Computed values

compound & case & theory & remark & reactive adsorption energy from the gas (negative if exothermic) [eV] \\
\hline
atomic F adsorbed on α-cristobalite SiO2(101) with 4.9 Cl per nm² & coverage 0.61 per nm², reacted: on 1 Si, Cl came loose from the slab, and in the surface 1 Si-Cl bond opened & rev-vdW-DF2//r2SCAN+rVV10 & not checked against measurements; other products may be lower & -2.53 \\
butanal adsorbed on Si(100)-(2×1), with one Cl on each dimer atom & coverage 0.85 per nm², reacted: its O on 1 Si, 1 of its C on 1 Si, inserted into a surface bond, and in the surface 1 Si-Si bond opened & rev-vdW-DF2//r2SCAN+rVV10 & not checked against measurements; other products may be lower & -1.01 \\
SiMe2(NMe2)2 adsorbed on bare α-Al2O3(0001) & coverage 0.73 per nm², reacted: split into SiC4H12N (on Al and O) and C2H6N (on Al), 1 Si-N bond opened & HSE06-D3//r2SCAN+rVV10 & not checked against measurements; other products may be lower & -2.81 \\
adsorbed PCl$_{3}$ on the hydroxylated ($\bar{1}$11) surface of monoclinic HfO$_{2}$, with 2.3 terminal and 2.3 bridging OH groups per nm² & coverage 0.76 per nm², reacted: split into PCl2 (on Hf and O) and Cl (on Hf), 1 P-Cl bond opened & rev-vdW-DF2//r2SCAN+rVV10 & not checked against measurements; other products may be lower & -2.23 \\
HF/Mo(110), clean surface & coverage 0.89 per nm², reacted: split into F (on Mo) and H (on Mo), 1 F-H bond opened & vdW-DF2 & the same calculation in r2SCAN+rVV10 missed its lab check; other products may be lower & -1.96 \\
Ru(EtCp)2 adsorbed on bare Ir(111) & coverage 0.98 per nm², reacted: split into RuC14H17 (on Ir) and H (on Ir), 4 Ru-C, 1 C-C and 1 C-H bonds opened & r2SCAN+rVV10 & this method missed its lab check; other products may be lower & -3.94 \\
Cl$_{2}$ on 1 ML fcc-site H preadsorbed on Ru(0001) & coverage 0.99 per nm², reacted: split into 2 × Cl (on Ru), 1 Cl-Cl bond opened & r2SCAN+rVV10 & not checked against measurements; other products may be lower & -2.21 \\
MoO$_{2}$Cl$_{2}$ on the clean bixbyite Y$_{2}$O$_{3}$(111) surface & coverage 0.52 per nm², reacted: split into MoO2Cl (on O and Y) and Cl (on Y), 1 Mo-Cl bond opened & RPBE-D3//r2SCAN+rVV10 & not checked against measurements; other products may be lower & -3.57 \\